Task: estimate the HSE06 result for Hf in an interstitial position (Hf$_{\mathrm{i}}$) in diamond cubic silicon (No. 227) (charge 0, spin 1, about C3v symmetry, nucleus: Si with 4 Si at 2.35 to 2.36 Å, 5.95 Å from the atom with the most spin, mean of 6 alike) (remark: the ground state is unsure; sensitive to the k-mesh; the isotropic part lacks core polarization).
Answer: ²⁹Si isotropic hyperfine coupling constant -6.55 MHz and silicon-29 dipolar hyperfine coupling constant (A∥ − A$_{iso}$)/2 -0.36 MHz